Computed values

With PBEsol, we obtain for a neutral Al-on-Nb antisite in NbMnFeAl (space group F-43m) (32-atom cell) an electronic density of states near the Fermi level (within about 0.4 eV) of 0.931 states/eV per atom, a spin polarisation in the vicinity of the Fermi level of -55.40 %, a net spin magnetic moment per cell of 9.822 μ_B and a largest single-site spin moment (m_max) of 1.506 μ_B.
Calculations on a neutral v_Fe center in Fe3 Pt1 (space group Pm3̄n) (32 atoms/cell) with PBEsol yield an electronic density of states near the Fermi level (within about 0.4 eV) of 0.865 states/eV per atom, a spin polarisation in the vicinity of the Fermi level of -45.93 %, a net spin magnetic moment per cell of 65.97 μ_B and a largest single-site spin moment (m_max) of 2.915 μ_B.
With r2SCAN+rVV10, we obtain for a W_Ti center (site 2 of 2) in N2 Ti4 Zr1 (space group R3̄m) (1 out of 16) an electronic density of states near the Fermi level (within about 0.4 eV) of 0.832 states/eV per atom.
With PBEsol, we obtain for a Zn_Si center in Fe1 Hf1 Ni1 Si2 (space group I4̄m2) (1 out of 10) an electronic density of states near the Fermi level (within about 0.4 eV) of 0.617 states/eV per atom.
Calculations on C3 Ta2 Ti2 (space group P1̄) with r²SCAN yield an electronic density of states near the Fermi level (within about 0.4 eV) of 0.329 states/eV per atom.
With PBEsol, we obtain for Sb substituting for S in UPS (space group P4/nmm) (25% Sb) an electronic density of states near the Fermi level (within about 0.4 eV) of 1.784 states/eV per atom, a spin polarisation in the vicinity of the Fermi level of 64.06 %, a net spin magnetic moment per cell of 7.025 μ_B and a largest single-site spin moment (m_max) of 1.797 μ_B.
With MS0, we obtain for ordered Pt₂Ge₀.₅Si₀.₅ (space group P4/mmm) an electronic density of states near the Fermi level (within about 0.4 eV) of 0.264 states/eV per atom.
Calculations on a neutral v_Ba center in Ag4 Ba1 Mg2 (space group I4/mmm) (28 atoms/cell) with HSE06 yield an electronic density of states near the Fermi level (within about 0.4 eV) of 0.320 states/eV per atom.